{"formula": "Co3Ti4", "sg": "R-3", "case": "Nb(Ti) center (next to 7 Co and 7 Ti), 1 in 16", "xc": "BEEF-vdW", "electronic density of states near the Fermi level (within about 0.4 eV) [states/eV per atom]": 1.175, "spin polarisation near the Fermi level [%]": 17.04, "total magnetic moment per cell [Bohr magnetons]": 7.277, "largest atomic spin magnetic moment [Bohr magnetons]": 0.877}
{"formula": "Ti5Se4", "sg": "I4/m", "case": "S(Se) center, 1 in 12", "xc": "r²SCAN+SOC", "electronic density of states near the Fermi level (within about 0.4 eV) [states/eV per atom]": 0.742}
{"formula": "MoP", "sg": "P3m1", "case": "La(Mo) center, 1 in 18", "xc": "hybrid DFT (HSE06)", "electronic density of states near the Fermi level (within about 0.4 eV) [states/eV per atom]": 0.322}
{"formula": "Ga3ZnY4", "sg": "Pmm2", "case": "Sn(Ga) center (site 3 of 3), 1 in 12", "xc": "DFT-PBEsol", "electronic density of states near the Fermi level (within about 0.4 eV) [states/eV per atom]": 0.958}
{"formula": "PtTe5", "sg": "P2/m", "xc": "hybrid DFT (HSE06)", "electronic density of states near the Fermi level (within about 0.4 eV) [states/eV per atom]": 0.197}
{"formula": "Sn3Sc10Sb3", "sg": "P31m", "case": "In(Sb) center, 1 in 9", "xc": "DFT (LDA)", "electronic density of states near the Fermi level (within about 0.4 eV) [states/eV per atom]": 0.878}
{"formula": "In2ZnY", "sg": "P4/mmm", "case": "Y(In)^× center, 32-atom cell", "xc": "EV93", "electronic density of states near the Fermi level (within about 0.4 eV) [states/eV per atom]": 0.432}
{"formula": "Hf4S5Se2Te", "sg": "Cm", "case": "As(S) center (site 2 of 5), 1 in 20", "xc": "r²SCAN+D3(BJ)", "electronic density of states near the Fermi level (within about 0.4 eV) [states/eV per atom]": 0.085}
{"formula": "CrIr3", "sg": "Pm-3m", "case": "Ni substituting for Ir, 16.7% Ni", "xc": "DFT (r2SCAN)", "electronic density of states near the Fermi level (within about 0.4 eV) [states/eV per atom]": 0.900, "spin polarisation near the Fermi level [%]": 36.80, "total magnetic moment per cell [Bohr magnetons]": 3.08, "largest atomic spin magnetic moment [Bohr magnetons]": 2.486}
{"formula": "Al2CuY", "sg": "C2/m", "case": "O(i)^× center, 36-atom cell", "xc": "DFT (LDA)", "electronic density of states near the Fermi level (within about 0.4 eV) [states/eV per atom]": 0.482}
{"formula": "Sn2NbZrS8", "sg": "Pm", "case": "Bi(Sn) center (site 2 of 2), 1 in 8", "xc": "HSE12s", "electronic density of states near the Fermi level (within about 0.4 eV) [states/eV per atom]": 0.158}
{"formula": "Bi3AuNi", "sg": "P21/m", "xc": "SG4", "electronic density of states near the Fermi level (within about 0.4 eV) [states/eV per atom]": 0.447}
{"formula": "AlCoIrTa", "sg": "P4mm", "xc": "r²SCAN+rVV10", "electronic density of states near the Fermi level (within about 0.4 eV) [states/eV per atom]": 0.576}
{"formula": "Zn3Pd2Ti", "sg": "P4mm", "xc": "DFT (LDA)", "electronic density of states near the Fermi level (within about 0.4 eV) [states/eV per atom]": 0.578, "spin polarisation near the Fermi level [%]": 1.55, "largest atomic spin magnetic moment [Bohr magnetons]": 0.350}
{"formula": "TiHfN2", "sg": "R-3m", "case": "Ti(Hf)^× center, 28-atom cell", "xc": "rev-vdW-DF2", "electronic density of states near the Fermi level (within about 0.4 eV) [states/eV per atom]": 0.414}
{"formula": "Pd2NpSi2", "sg": "I4/mmm", "xc": "DFT-PBEsol", "remark": "not the ground state", "electronic density of states near the Fermi level (within about 0.4 eV) [states/eV per atom]": 1.648, "spin polarisation near the Fermi level [%]": 61.50, "largest atomic spin magnetic moment [Bohr magnetons]": 3.420}
{"formula": "YZr3Al8", "sg": "P3m1", "xc": "OFR2", "electronic density of states near the Fermi level (within about 0.4 eV) [states/eV per atom]": 0.411}
{"formula": "Al3Ir", "sg": "P63/mmc", "case": "Mo(Ir) center, 12.5% Mo", "xc": "HISS+SOC", "electronic density of states near the Fermi level (within about 0.4 eV) [states/eV per atom]": 0.108}
{"formula": "Au6Cu2Ga", "sg": "C2/m", "case": "neutral Au-on-Ga antisite, 36-atom cell", "xc": "DFT (LDA)", "electronic density of states near the Fermi level (within about 0.4 eV) [states/eV per atom]": 0.284}
{"formula": "Ba8Pt3Pd2", "sg": "C2/m", "xc": "MS-PBEl", "electronic density of states near the Fermi level (within about 0.4 eV) [states/eV per atom]": 0.531}
{"formula": "Pt2MoSi3", "sg": "Pmc21", "case": "Va(Pt)^× center (10-fold site), 24-atom cell", "xc": "DFT-PBEsol", "electronic density of states near the Fermi level (within about 0.4 eV) [states/eV per atom]": 0.264}
{"formula": "CaScSn6", "sg": "P4/mmm", "case": "Ta substituting for Sc, 1 in 4", "xc": "DFT-PBEsol", "electronic density of states near the Fermi level (within about 0.4 eV) [states/eV per atom]": 0.505}
{"formula": "HfZr2TiSi8", "sg": "Amm2", "xc": "TM", "electronic density of states near the Fermi level (within about 0.4 eV) [states/eV per atom]": 0.282}
{"formula": "Zr5CuSb3", "sg": "P63/mcm", "case": "Hf substituting for Zr (8-fold site), 1 in 20", "xc": "r²SCAN+SOC", "electronic density of states near the Fermi level (within about 0.4 eV) [states/eV per atom]": 0.547}